DFT results

NaInSe2 (R-3m), (10-17) facet
functional: DFT (r2SCAN)
surface energy: 0.35 J m⁻²

Nb3S2 (I4/mmm), (001) facet
functional: r²SCAN+rVV10
surface energy: 0.29 J m⁻²

Sr23CaSn4O32 (Cmmm), (001) facet
functional: DFT (r2SCAN)
surface energy: 0.61 J m⁻²

SrAl2Ge2 (P-3m1), (20-21) facet
functional: DFT (r2SCAN)
surface energy: 0.75 J m⁻²

CrSi2-type TaGe2, (10-10) facet
functional: DFT-PBEsol
surface energy: 1.82 J m⁻²

Ti3B2 (P4/mbm), (100) surface
functional: DFT (r2SCAN)
surface energy: 2.62 J m⁻²

TiV4W (C2/m), (20-1) facet
functional: DFT (r2SCAN)
surface energy: 2.61 J m⁻²

Rb2SiS3 (C2/m), (11-1) surface
functional: DFT (r2SCAN)
surface energy: 0.17 J m⁻²

Cu3NbO4 (Pnma), (010) facet
functional: DFT (r2SCAN)
surface energy: 0.46 J m⁻²

Mn11Ge8 (Pnma), (100) facet
functional: DFT (r2SCAN)
surface energy: 1.24 J m⁻²

LaGe (Cmcm), (021) facet
functional: DFT (r2SCAN)
surface energy: 0.77 J m⁻²

ThFe2SiC (Cmcm), (111) facet
functional: r²SCAN+rVV10
surface energy: 2.36 J m⁻²

Ag2FeSnSe4 (I-4), (100) facet
functional: DFT (r2SCAN)
surface energy: 0.51 J m⁻²

BiI3-type VBr3, (10-17) facet
functional: r²SCAN+rVV10
surface energy: 0.21 J m⁻²

Ag3SiTe4 (I-42m), (110) facet
functional: r²SCAN+rVV10
surface energy: 0.42 J m⁻²

ScAg2Sn (P4/mmm), (001) facet
functional: DFT (r2SCAN)
surface energy: 0.88 J m⁻²

AgTe5 (Cmcm), (001) surface
functional: r²SCAN+rVV10
surface energy: 0.28 J m⁻²

Ti2WB2 (P4/mbm), (101) facet
functional: DFT (r2SCAN)
surface energy: 3.34 J m⁻²

LaSc7In8Se16 (C2/m), (001) facet
functional: DFT (r2SCAN)
surface energy: 0.10 J m⁻²

D022-Mn3Ge, (111) facet
functional: DFT (r2SCAN)
surface energy: 1.42 J m⁻²

La11InGa20O48 (F222), (011) facet
functional: DFT (r2SCAN)
remark: may be polar
surface energy: 1.69 J m⁻²

AgInAl4Se8 (F-43m), (311) surface
functional: DFT (r2SCAN)
surface energy: 0.41 J m⁻²

PtGe3 (Cmce), (100) facet
functional: DFT (r2SCAN)
surface energy: 0.38 J m⁻²

ZnSiBiSb (R3m), (01-12) facet
functional: DFT-PBEsol
remark: perhaps lowered by a distortion
surface energy: 0.34 J m⁻²